Crystal & Symmetry & System & Functional & Remark & Result \\
\hline
monoclinic OsPdSb$_6$ & C2/m & - & r2SCAN+rVV10 & - & ΔE$_f$ -0.20 eV per atom \\
RbAlSiO4 & Pnma & (100) surface & r2SCAN & - & IP 5.24 eV \\
Ga4GeSi3O14 & P1 & no spin & r2SCAN & - & V/N 11.3 Å3/atom \\
Cu2IrO5 & C2/c & (10-1) surface & r2SCAN & - & surface energy 0.86 J/m2 \\
tetragonal FePd$_9$Ga$_2$(001) & P4/mmm & - & RPA, on RPBE's structures & - & E$_{ads}$(H) from the RPA -0.37 eV \\
tetragonal Os$_5$ZnGe$_4$ & P4/mmm & - & r2SCAN & - & B$_0$ 251 GPa \\
cubic ScMg$_2$Pt(210) & Fm$\bar{3}$m & - & r2SCAN & perhaps lowered by a distortion & surface energy 0.96 J/m2 \\
Sn3WO6 & C2/c & interstitial Cu & r2SCAN+rVV10, against HSE06's band edges & - & E$_C$ − E$_D$ 0.31 eV; acceptor ionisation energy (E$_A$ − E$_V$) 2.34 eV; deepest defect level measured from the nearest band edge 0.47 eV \\
tetragonal CaMg$_7$Ni$_{16}$O$_{32}$ & I$\bar{4}$2m & - & r2SCAN+U & - & D$_{calc}$ 4.86 g/cc; E$_{compound}$ − E$_{competing}$ phases 48 meV per atom \\
spinel CdGa$_2$O$_4$(331) & - & - & r2SCAN & may be polar & surface energy 1.41 J/m2 \\
Sr15ZnSn16O48 & I-42m & - & HSE06 & - & V/N 13.1 Å3/atom \\
monoclinic CaLa$_3$Fe$_4$O$_{12}$ & Pm & - & r2SCAN & - & calculated band gap E$_g$ 0.00 eV \\
NaCu2Ga3 & Cmcm & - & r2SCAN & - & shear modulus of elasticity 32 GPa; Young's modulus 83 GPa \\
Ba2CaSeO6 & Fm-3m & (110) surface & r2SCAN & - & surface energy 1.20 J/m2 \\
monoclinic CdSe$_2$O$_5$ & C2/c & - & r2SCAN+rVV10 & - & magnetic moment 0.00 μ_B/atom \\
WNi3 & Pmmn & - & PBEsol & - & ΔE$_f$ -0.14 eV per atom \\
anti-CdI2-type Ti$_2$O & P$\bar{3}$m1 & - & PBEsol & - & shear modulus of elasticity 110 GPa; Young's modulus 279 GPa \\
rhombohedral Ge$_4$Te$_3$Se & R3m & - & HSE06 & - & calculated band gap E$_g$ 0.48 eV \\
rhombohedral In$_4$HfSe$_8$ & R3m & - & r2SCAN+rVV10 & - & B$_0$ 49 GPa \\
orthorhombic Sc$_3$Hf$_2$Sb$_3$ & Pnma & - & r2SCAN+rVV10 & - & Wulff-averaged surface energy 1.381 J/m2; dominant facet family's share of the equilibrium crystal shape (ECS) area 31 %; degree of flatness of the equilibrium particle shape 1.01; equilibrium crystal shape (ECS) elongation 1.04; particle sphericity from the Wulff construction 0.95; E$_f$ of a 5 nm nanoparticle -0.595 eV per atom \\
defect chalcopyrite HgGa2Te4 & I-4 & - & r2SCAN & no self-trapped carrier was found & self-trapping energy of the hole polaron 0.00 eV \\
rhombohedral CeIr$_3$ & R$\bar{3}$m & - & r2SCAN & - & spin polarization of the current (negative for minority spin) -12 %; minimum plasma frequency over all directions 2.16 eV; highest Drude plasma frequency along any direction 2.51 eV; resistivity–mean free path product 22.6 10⁻¹⁶ Ω m²; minimum ρλ over the transport axes 20.2 10⁻¹⁶ Ω m²; ρ$_{0λ}$ along the worst transport axis 24.1 10⁻¹⁶ Ω m² \\
CaNb15C8 & Cm & - & r2SCAN & - & D$_{calc}$ 7.35 g/cc; E$_{compound}$ − E$_{competing}$ phases 121 meV per atom; cohesive energy per atom 7.10 eV per atom; D(E$_F$) 0.46 per eV per atom \\
Sc2Ir3Al & Cmmm & - & PBEsol & - & magnetic moment 0.00 μ_B/atom \\